- V_O in a-In-Ga-Zn-O (In:Ga:Zn = 1:2:1): HISS (remark: a learned potential made the glass; not checked against measurements) standard deviation among samples of the (+2/0) adiabatic transition level, each charge's most stable site 0.21 eV
- interstitial H in amorphous In-Ga-Zn oxide (In:Ga:Zn = 4:2:3): DD-PBE0 (remark: a learned potential made the glass; not checked against measurements) SD over samples of ε(+1/-1) (most stable site for each charge, hydride only at q = -1) 0.19 eV
- oxygen vacancy in amorphous mixed In–Zn oxide, metal ratio In:Zn = 1:3: DD-PBE0 (remark: a learned potential made the glass; not checked against measurements; some of its traps are shallow in r2SCAN, and may ionise in a larger cell) standard deviation among samples of the (+2/0) adiabatic transition level, each charge's most stable site 0.19 eV
- V_O in a-In-Ga-Zn-O (In:Ga:Zn = 1:3:2): r²SCAN (remark: a learned potential made the glass; not checked against measurements; the RPA puts such levels lower in energy) standard deviation among samples of the (+2/0) adiabatic transition level, each charge's most stable site 0.18 eV
- interstitial H in amorphous In-Ga-Zn oxide (In:Ga:Zn = 4:1:1): HSE06 (remark: a learned potential made the glass; not checked against measurements; the RPA puts such levels lower in energy) SD over samples of ε(+1/-1) (most stable site for each charge, hydride only at q = -1) 0.19 eV
- hydrogen interstitial (H_i) in a-In-Ga-Zn-O with In:Ga:Zn = 1:3:6: HSE06 (relaxed in HSE06) (remark: a learned potential made the glass; not checked against measurements; the RPA puts such levels lower in energy; some of its traps are shallow in r2SCAN, and may ionise in a larger cell) standard deviation among samples of the (+1/-1) adiabatic transition level, each charge's most stable site 0.25 eV
- interstitial hydrogen in amorphous In2O3: HSE06 (remark: a learned potential made the glass; not checked against measurements; the RPA puts such levels lower in energy) SD over samples of ε(+1/-1) (most stable site for each charge, hydride only at q = -1) 0.12 eV
- interstitial H in amorphous InGaZnO4 of low density (5.53 g/cm³): DD-PBE0 (remark: a learned potential made the glass; not checked against measurements; some of its traps are shallow in r2SCAN, and may ionise in a larger cell) standard deviation among samples of the (+1/-1) adiabatic transition level, each charge's most stable site 0.12 eV